{"compound": "Co4AgSe8", "space_group": "I-4m2, no. 119", "system": "neutral Ag antisite on the Co site, 26-atom supercell, elemental reference states", "method": "MACE-MPA-0 (machine-learned potential)", "ΔEf [eV]": 1.53}
{"compound": "3R beta-CuCNS", "system": "vanadium atom occupying a Cu lattice site, V doping level: 25%", "method": "r²SCAN", "remark": "doubtful", "maximum spin magnetic moment on a single atom [Bohr magnetons]": 2.331}
{"compound": "ordered MoS1.25Se0.5Te0.25", "space_group": "Pm, no. 6", "system": "2D sheet, 1 monolayer", "method": "LDA", "remark": "doubtful: it includes the strain energy of another functional's geometry", "enthalpy of formation [eV/atom]": -0.82}
{"compound": "Na2LaYSe4", "space_group": "P2/m, no. 10", "system": "neutral Na-site vacancy (site 2 of 2), supercell size: 32 atoms", "method": "r²SCAN", "mean outward relaxation of the nearest neighbours around the defect [Å]": 0.034, "maximum host-atom displacement Δr_max [Å]": 0.066}
{"compound": "Pd5AuAl6(001) surface", "space_group": "P2/m, no. 10", "system": "film thickness 6.5 Å", "method": "HSE06", "work function Φ [eV]": 4.75}
{"compound": "ScRh3C", "space_group": "Pm-3m", "system": "neutral B interstitial, 35-atom cell, from the pure elements", "method": "HSE06", "remark": "doubtful: it includes the strain energy of another functional's geometry", "ΔEf [eV]": 1.75}
{"compound": "TiPt2Ga", "space_group": "Pmmn, no. 59", "system": "neutral Ga-site vacancy, supercell size: 32 atoms", "method": "HSE06", "DOS within ~0.4 eV of EF [states/eV per atom]": 0.364}
{"compound": "MgSn3O4", "space_group": "C2/m, no. 12", "system": "2D sheet, 1 monolayer", "method": "rVV10", "VBM depth below vacuum [eV]": 5.10}
{"compound": "Ni3Fe(0001) surface", "space_group": "P63/mmc, no. 194", "system": "film thickness 6.0 Å", "method": "HSE06", "remark": "doubtful: the result may have an error that comes from the set-up or the analysis", "work function Φ [eV]": 4.80}
{"compound": "Ca3Zn2Ge4", "space_group": "C2/m", "system": "(010) surface, 4.2 Å film", "method": "optB88-vdW", "DOS within ~0.2 eV of EF [states/eV per atom]": 0.555}
{"compound": "In2AlNP2(100) surface", "space_group": "Imm2, no. 44", "system": "film thickness 9.4 Å", "method": "MACE-MPA-0 (machine-learned potential)", "surface formation energy [J m⁻²]": 0.41}
{"compound": "Mo3Ir2Cu3", "space_group": "R32", "system": "neutral Ir vacancy, 32-atom cell, from the pure elements", "method": "GGA-PBEsol", "ΔEf [eV]": 3.17}
{"compound": "SrBi2O6(11-20) surface", "space_group": "P-31m, no. 162", "system": "film thickness 11.2 Å", "method": "r²SCAN", "average nearest-neighbour interatomic distance [Å]": 2.119, "slab thickness between the outermost nuclei [Å]": 10.39, "shortest interatomic distance [Å]": 1.964}
{"compound": "Li2CrO2F", "space_group": "P-3m1, no. 164", "system": "neutral native O interstitial, supercell size: 24 atoms", "method": "GGA-PBEsol", "remark": "not the ground state", "computed largest Eg near the Fermi energy [eV]": 0.887, "computed E_LUMO − E_HOMO [eV]": 0.887}
{"compound": "AgNCO", "space_group": "Cmcm, no. 63", "system": "Na atom occupying an Ag lattice site, Na doping level: 8.33%", "method": "r²SCAN+D3(BJ)", "lattice parameter a [Å]": 3.797, "lattice parameter b [Å]": 10.70, "c [Å]": 5.853, "average distance from the dopant site to its 2 nearest neighbors [Å]": 2.380, "per-atom volume change ΔV/V0 [%]": 1.223}
{"compound": "Si4SOSe6", "space_group": "Cm, no. 8", "method": "PBEsol0", "computed energy gap [eV]": 3.72}
{"compound": "Ti2TaMo2", "space_group": "R-3m", "system": "(0001) surface, 4.6 Å film", "method": "r²SCAN+SOC", "surface formation energy [J m⁻²]": 2.33}
{"compound": "Mg2C3(010) surface", "space_group": "C2/m, no. 12", "system": "film thickness 7.0 Å", "method": "r²SCAN", "E_vac − E_CBM [eV]": 2.24}
{"compound": "Sc2NO", "space_group": "R-3m", "system": "neutral Sc vacancy, 28-atom cell", "method": "r²SCAN", "DOS within ~0.4 eV of EF [states/eV per atom]": 0.232}
{"compound": "ordered K1.5Na0.5AuSb", "space_group": "Pm, no. 6", "system": "Pb atom occupying an Au lattice site, substituted fraction x = 1/8", "method": "r²SCAN", "remark": "doubtful", "substitution energy E_sub [eV]": 1.13}
{"compound": "WC-type NbN", "space_group": "P-6m2", "system": "Ru substituting for Nb, 1 in 18", "method": "r²SCAN", "DOS within ~0.4 eV of EF [states/eV per atom]": 0.145}
{"compound": "stannite Cu2CdGeSe4", "space_group": "I-42m, no. 121", "system": "Mn atom occupying a Cd lattice site, substituted fraction x = 1/4", "method": "LDA", "total spin magnetic moment of the cell [Bohr magnetons]": 4.925, "maximum spin magnetic moment on a single atom [Bohr magnetons]": 4.080}
{"compound": "NbRuAu(100) surface", "space_group": "Cmcm, no. 63", "system": "film thickness 7.6 Å", "method": "GGA-PBEsol", "surface formation energy [J m⁻²]": 2.32}
{"compound": "W2N3", "space_group": "P63/mmc, no. 194", "system": "2D sheet, thickness of 3 layers", "method": "rVV10", "work function Φ [eV]": 7.08}